Simulation summary

Calculations on the β-Mo2N(001) surface reaction NH3(ad) + Cl(ad) → NH2(ad) + HCl(ad) (Mo/N termination) with harmonic transition-state theory on optB88-vdW//rev-vdW-DF2 (remark: the same calculation in rev-vdW-DF2 missed its lab check on barriers) yield a common logarithm of the rate constant of the back reaction in s⁻¹ per site, at 300 °C and unit coverages of 11.8. With LAK on r2SCAN geometries, we obtain for an O atom (bonded to 1 Ga and 2 Zn at 1.87 to 1.90 Å) in a-In–Ga–Zn–O with cation ratio In:Ga:Zn = 1:1:2 (defect-free, quenched sample 6) (remark: such values missed their lab check; a learned potential made the glass) a ¹⁷O quadrupole coupling constant (C_Q) of 4.48 MHz. With ωB97M-V/SMD//B3LYP-D4 with no outer waters, we obtain for the reaction [Ga(HO2)(H2O)5]²⁺ + HO2⁻ ⇌ [Ga(HO2)2(H2O)4]⁺ + H2O in aqueous solution (ligand, in any protonation state: peroxide) (remark: this method missed its lab check; the method's mean absolute error on like measurements is 8.1 log units) a log10 K_assoc at T = 25 °C of 16.9 and a standard molar Gibbs energy of reaction at 25 °C of -96.2 kJ mol⁻¹. Calculations on an extra K atom in phosphosilicate glass with one P to eight Si (charge +1, Fermi level at mid-gap, mean over cells' lowest sites) with r2SCAN+rVV10 on r2SCAN geometries (remark: not checked against measurements; the glass is a bond-switching model) yield a dissolution energy relative to bulk K of -2.68 eV and a solution energy (atomic K reference) of -3.60 eV. Calculations on half-Heusler MgAuSn with PBEsol + Boltzmann transport with electron-phonon scattering (remark: the same calculation in r2SCAN missed its lab check) yield a phonon-limited electrical resistivity at 295 K of 7.23 μΩ-cm and an electron mean free path at 295 K, ρλ/ρ_ph of 16.6 nm. With LAK + Boltzmann transport with a constant mean free path, we obtain for Ta2Be in I4/mcm (r2SCAN structure) (remark: the same calculation in r2SCAN missed its lab check) a weak-field ordinary Hall coefficient at 295 K with the magnetic field along the a axis of 1.09 ×10⁻¹⁰ m³/C, a low-field ordinary Hall coefficient R_H at 295 K for B ∥ c of 6.61 ×10⁻¹⁰ m³/C and a directionally averaged low-field Hall coefficient R_0 at T = 295 K of 2.93 ×10⁻¹⁰ m³/C. Calculations on the gas-phase reaction NbF4Cl → NbF4 + Cl with a collision-limit estimate on ωB97M(2)//PBE0-D3(BJ) (remark: not checked against measurements) yield a log10 k_∞ (s⁻¹), upper bound, 200 °C of -22.0, a log10 k_∞ (s⁻¹), upper bound, 300 °C of -15.1 and a log10 k_∞ (s⁻¹), upper bound, 400 °C of -10.3. With PBE0-D3(BJ)//ωB97X-D3(BJ), we obtain for dissociative electron attachment to gas-phase Ir(CO)(NO) producing Ir(NO)⁻ and CO (remark: not checked against measurements) a thermochemical threshold at 0 K of 1.25 eV. Calculations on a W dopant on an Al site in AlN (charge +1, 2 unpaired electrons, no free-carrier scattering, 1e20 defects/cm³, averaged over directions) with HSE06 (partly with r2SCAN force constants) + T-matrix and Boltzmann transport (remark: the same calculation in r2SCAN missed its lab check on dopants that give free carriers; the defect's scattering is probably a little low; leaves out scattering by the defect's spin or reorientation) yield a k_L (T = 300 K, boundary scattering length 20 nm) of 28.4 W/m-K, a k_L (T = 300 K, boundary scattering length 100 nm) of 56.0 W/m-K and a k_L (T = 300 K, boundary scattering length 1000 nm) of 79.0 W/m-K. Calculations on the fourth intermediate in the aqueous cleavage of the Si-N bond of Si(OH)-NH at a corner of the cage Si4(NH)6, whose other corners bear H (a cluster model of silicon nitride) by water (helped by H3PO4) (3 further explicit waters, etchant at 1 mol/L, associative path; at this point: adduct) with ωB97M-V/SMD//B3LYP-D4 yield a Wiberg bond index of the Si–N bond to the leaving group of 0.38, an intrinsic atomic orbital partial charge on the central silicon atom of 1.73 e and an IAO atomic charge on the departing N atom of -0.94 e. With HSE06 hybrid DFT, we obtain for a Cu interstitial defect in cubic BN (remark: a lower state may be missing; this method missed its lab check) a highest thermodynamically stable charge state of 2 e and a lowest stable charge state of -1 e. With B3LYP-D4/C-PCM with 12 explicit outer waters, we obtain for [Bi(H2PO4)(OH)(H2O)4]+ in water (pentagonal pyramidal, singlet, ligand bound by 1 phosphoryl O, protonated at phosphoryl O ×2; ligand, in any protonation state: phosphate) a mean Bi–O_phosphoryl distance of 2.372 Å, an average Bi–OH bond length of 2.133 Å, an average bismuth–water bond length of 2.543 Å, a number of H-bonds donated by the solute to the outer waters of 8 and a no. of H-bonds accepted from outer H₂O of 5. Calculations on the reaction O-Hf(MeCp)2(OMe)* + H2S → O-Hf(MeCp)2(SH)* + MeOH (co-reactant's ligand exchange; following O-H* + Hf(MeCp)2Me(OMe) → O-Hf(MeCp)2(OMe)* + CH4; the grafted Hf is bonded to one O of the surface) on hydroxylated (101) surface of α-cristobalite SiO2, 4.9 OH nm⁻², all single silanols (1.63 nm² cell) with r2SCAN+rVV10 yield a Bader charge on the reacting Hf atom in the transition state of 2.38 e, a Bader charge on the reacting O atom in the transition state of -1.21 e, a Bader charge on the reacting S atom in the transition state of -0.41 e and a Bader charge on the reacting H atom in the transition state of 0.41 e. Calculations on the reaction OH(surface) + HF(g) → F(surface) + H2O(g) on hydroxylated monoclinic ZrO2 (-111) slab, 4.5 bridging OH per nm², 3.0 OH per nm² replaced by F (1.33 nm² cell) with HSE06//r2SCAN+rVV10 (remark: not checked against measurements) yield a ΔE_r averaged over coverage from 0 to this value of -0.54 eV and a mean ΔE_rxn from 1.5 nm⁻² up to this coverage of -0.51 eV. Calculations on the gas-phase reaction MoO(OiPr)4 → MoO(OH)(OiPr)3 + propene with PBE0-D3(BJ) (remark: not checked against measurements) yield an enthalpy of activation, ΔH‡, at T = 298 K for one step of 218.7 kJ mol⁻¹ and an entropy of activation at 298 K and 1 bar (one step) of 19 J/(mol K). Calculations on gaseous RhF⁻ (quartet, anion of: rhodium monofluoride) with ωB97X-D3(BJ) (remark: a ground state's spin is unsure) yield a ZPVE of 0.024 eV and a harmonic wavenumber (ω_e) of 385 1/cm. Calculations on Ru(cyclo[CH2CHCHCHCHCH]) adspecies on the (0001) surface of ruthenium with optB88-vdW//rev-vdW-DF2 (remark: the same calculation in rev-vdW-DF2 missed its lab check) yield a ΔE_f (vs. Ru(s), CH4(g), H2(g)) of 5.76 eV. With ωB97M-V/SMD//B3LYP-D4, we obtain for the intermediate in the aqueous cleavage of the Ge-H bond of Ge(GeH3)2F-H (a cluster model of germanium) by F⁻ (3 further explicit waters, etchant at 1 mol/L, associative path; at this point: adduct) a Wiberg bond index of the Ge–H bond to the leaving group of 0.93, an intrinsic atomic orbital partial charge on the central germanium atom of 0.64 e and an IAO atomic charge on the departing H atom of -0.10 e. With rev-vdW-DF2, we obtain for adsorbed SiClI on Si-terminated NbSi2(10-12) (remark: some starts fell apart, so it may be short-lived) a Bader charge on the adsorbate (net) of -0.30 e, a ΔWF on adsorption, 1.53 nm² per adsorbate of -0.09 eV and a wavenumber of the stiffest harmonic adsorbate mode of 521 1/cm. Calculations on a (001)-oriented anatase TiO2/SiO2 superlattice (3 and 1 cation planes in turn, stress-free, space group C2, the ideal anatase cell's axes a ≤ b) with DFT (PBEsol) (remark: not checked against measurements) yield a mean Ti polar displacement ⟨u_a⟩ of 0.011 Å, an average b-axis polar displacement of titanium atoms of 0.011 Å, a mean Ti polar displacement ⟨u_c⟩ of 0.000 Å and a P_ion (formal charges) of 1.8 μC/cm². Calculations on the reaction between adsorbed acetylacetonate and adsorbed atomic oxygen forming CH3C(O)CHC(CH2)O* and OH* on Pt(111) (acac: acetylacetonate) with optB88-vdW//rev-vdW-DF2 (remark: not checked against measurements) yield a reaction energy relative to isolated adsorbed species, without coadsorbate interactions of -0.21 eV. With ωB97X-D3(BJ), we obtain for gaseous Si(OMe)3(OAc) (name: (acetato)trimethoxysilane) a ZPVE of 4.967 eV. Calculations on a Zn-on-Ga antisite defect adjacent to an O vacancy in InGaZnO4 in P2/m, no. 10 (with its cations ordered, on the O site with 2 Ga + 2 Zn neighbours at a mean 1.99 Å, net spin 1 μB at charge 0 and 0 μB at charge -1) with r2SCAN meta-GGA (remark: one charge is never the lowest (negative U); one charge would lose its carrier to a band; such values missed their lab check) yield an energy released on relaxing charge state 0 from the equilibrium geometry of charge state -1 to its own of 1.06 eV, a Huang–Rhys factor in charge state 0, starting from the geometry of charge state -1 of 57, an effective phonon energy ħΩ in charge state 0, along the 0/-1 configuration coordinate of 15 meV, an effective phonon energy ħΩ in charge state -1, along the 0/-1 configuration coordinate of 19 meV and a FWHM at 0 K of the luminescence from hole capture by a centre of charge -1 of 0.43 eV. With r2SCAN meta-GGA, we obtain for interstitial H in amorphous Ga-Zn oxide (Ga:Zn = 1:1) (162-atom sample no. 1) (remark: a learned potential made the glass; not checked against measurements) a ⟨E⟩ over all O sites minus E of the most stable configuration found, charge state +1 of 0.75 eV and a standard deviation of the O-site energies, all sites, +1 charge state of 0.34 eV.